[r²SCAN+rVV10] polar o-ZrO2 co-doped on the cation sublattice with Ca (3.12%) and Ta (6.25%), zero pressure, one Zr29Ta2CaO64 SQS: effective coordination number around Ta = 6.6, mean bond length of tantalum atoms = 2.047 angstrom, effective coordination number around Zr = 6.7, mean bond length of zirconium atoms = 2.145 angstrom, effective coordination number around Ca = 6.8, mean bond length of calcium atoms = 2.302 angstrom
[r²SCAN+rVV10] Y/Ta co-substituted Hf0.5Zr0.5O2 (monoclinic, P21/c) with cation fractions of 12.5% and 12.5%, respectively, zero pressure, one Hf12Zr12Y4Ta4O64 SQS: effective coordination number around Ta = 6.5, mean bond length of tantalum atoms = 2.043 angstrom, effective coordination number around O = 3.3, mean bond length of oxygen atoms = 2.131 angstrom
[r²SCAN+rVV10] ZrO2 in the tetragonal P42/nmc phase with 3.12% magnesium and 6.25% tantalum substitution on the cation sublattice, zero pressure, one Zr29Ta2MgO64 SQS: effective coordination number around Ta = 4.7, mean bond length of tantalum atoms = 1.955 angstrom, effective coordination number around Zr = 6.7, mean bond length of zirconium atoms = 2.153 angstrom, effective coordination number around Mg = 5.4, mean bond length of magnesium atoms = 2.114 angstrom
[r²SCAN+rVV10] polar orthorhombic (Pca21) HfO2 with Ta on 12.5% of the cation sites and compensating vacancies on 3.12% of the cation sites, stress-free, one quasi-random Hf27Ta4O64 cell: effective coordination number around Ta = 6.4, mean bond length of tantalum atoms = 2.035 angstrom, effective coordination number around Hf = 6.7, mean bond length of hafnium atoms = 2.127 angstrom, effective coordination number around O = 3.3, mean bond length of oxygen atoms = 2.112 angstrom
[r²SCAN+rVV10] Hf0.5Zr0.5O2 in the tetragonal P42/nmc phase with 12.5% scandium and 12.5% tantalum substitution on the cation sublattice, zero pressure, one Hf12Zr12Sc4Ta4O64 SQS: effective coordination number around Ta = 5.4, mean bond length of tantalum atoms = 1.985 angstrom, effective coordination number around O = 3.2, mean bond length of oxygen atoms = 2.115 angstrom
[r²SCAN+rVV10] Sc,Ta co-doped antipolar orthorhombic Pbca Hf0.5Zr0.5O2 with 3.12% Sc and 3.12% Ta on the cation sites, zero pressure, one Hf15Zr15ScTaO64 SQS: effective coordination number around Ta = 6.7, mean bond length of tantalum atoms = 2.051 angstrom, effective coordination number around O = 3.4, mean bond length of oxygen atoms = 2.135 angstrom
[r²SCAN+rVV10] TiO2 (anatase, 16 f.u.) with Ti partially replaced by 1 Ba and 2 Ta, most favorable arrangement found, P1 symmetry, no external stress (remark: not checked against measurements): effective number of nearest neighbors around Ta = 5.8, maximum Ta displacement from the ideal position = 0.27 angstrom, avg. bond distance for Ba = 2.521 angstrom, shortest bond distance involving barium = 2.456 angstrom, effective number of nearest neighbors around Ba = 5.9, maximum Ba displacement from the ideal position = 0.47 angstrom
[r²SCAN+rVV10] polar o-Hf0.5Zr0.5O2 co-doped on the cation sublattice with La (6.25%) and Ta (6.25%), (001) epitaxial film, 0% biaxial strain, alloy modeled by one Hf14Zr14La2Ta2O64 SQS: effective coordination number around Ta = 6.5, mean bond length of tantalum atoms = 2.045 angstrom, effective coordination number around O = 3.3, mean bond length of oxygen atoms = 2.137 angstrom
[r²SCAN+rVV10] anatase TiO2 with 4 Ta_Ti + 1 Ti vacancy per 12 f.u., most favorable arrangement found, P1 symmetry, no external stress (remark: not checked against measurements): effective number of nearest neighbors around Ta = 5.6, maximum Ta displacement from the ideal position = 0.21 angstrom, maximum O displacement from the ideal position = 0.33 angstrom
[r²SCAN+rVV10] Hf0.5Zr0.5O2 in the tetragonal P42/nmc phase with 6.25% yttrium and 6.25% tantalum substitution on the cation sublattice, epitaxially strained to the (001) plane of the polar phase at -2% biaxial strain, in its own lowest-energy orientation, single Hf14Zr14Y2Ta2O64 SQS: effective coordination number around Ta = 4.6, mean bond length of tantalum atoms = 1.943 angstrom, effective coordination number around O = 3.2, mean bond length of oxygen atoms = 2.134 angstrom
[r²SCAN+rVV10] polar o-ZrO2 co-doped on the cation sublattice with Sr (3.12%) and Ta (6.25%), zero pressure, one Zr29Ta2SrO64 SQS: effective coordination number around Ta = 6.7, mean bond length of tantalum atoms = 2.049 angstrom, effective coordination number around Zr = 6.7, mean bond length of zirconium atoms = 2.145 angstrom, effective coordination number around Sr = 6.9, mean bond length of strontium atoms = 2.389 angstrom